We ran DFT-r2SCAN on a (100) film of Au₃CuIn (around 8 Å in thickness, indices relative to the ordered structure's axes, outermost In exchanged for Ag) (remark: doubtful) and found that its mean density of states in a window of roughly ±0.2 eV centred on EF is 0.309 states/eV per atom.

We ran OFR2 on a neutral vacant Ge site (Va_Ge) (3-fold site) in Pt₃Pd₃Ge₂Si (No. 143) (27-atom simulation cell, with respect to the elemental phases) (remark: doubtful: it includes the strain energy of another functional's geometry) and found that its energy of formation is 2.53 eV.

We ran DFT-r2SCAN on Pd-site Li (Li_Pd) (next to 3 In and 9 Pd) in Pd₂CuIn (No. 156) (12.5% Li substitution) and found that its mean density of states in a window of roughly ±0.4 eV centred on EF is 0.450 states/eV per atom.

When AgBiSTe (No. 129) is calculated with r²SCAN+SOC, the mean density of states in a window of roughly ±0.2 eV centred on EF is 0.098 states/eV per atom.

We ran DFT-r2SCAN on AlNbCN (No. 156) and found that its lattice constant a is 3.237 Å, its lattice constant c is 5.530 Å, its theoretical density is 4.827 g/cc, its ⟨dNN⟩ is 1.990 Å and its minimum atomic pair distance r_min is 1.955 Å.

When Br substituting for O (site 1 of 3) in Sr2ZnO3 (Pnma) (1 in 24) is calculated with SevenNet-l3i5 (machine-learned potential), the substitution energy is 2.61 eV.

When a (010)-oriented surface of YZrSe₃ (No. 11) (3.8 Å slab) is calculated with r²SCAN+SOC, the IP is 4.42 eV.

We ran DFT-HSE06 on a neutral vacant N site (Va_N) (site 2 of 7) in YSc₅InN₇ (No. 8) (28-atom supercell) and found that its calculated widest band gap in the vicinity of the Fermi level is 0.995 eV and its calculated electronic gap between occupied and empty levels is 0.000 eV.

When the (100) surface of Li4CuNBr2 (Immm) (7.3 Å film) is calculated with DFT-HSE06, the calculated lowest direct band-gap energy E_dir is 1.754 eV.

When neutral O at an interstitial site (Oᵢ) in double perovskite Cs₂NaSbCl₆ (30-atom simulation cell, with respect to the elemental phases) is calculated with DFT-PBEsol, the energy of formation is 0.64 eV.

We ran HSEsol on a sheet of InSbSeTe2 and found that its calculated widest band gap in the vicinity of the Fermi level is 0.987 eV and its calculated electronic gap between occupied and empty levels is 0.987 eV.

We ran PBEsol+U on BaVAsO₆ (No. 149) and found that its calculated widest band gap in the vicinity of the Fermi level is 1.790 eV and its calculated electronic gap between occupied and empty levels is 1.790 eV.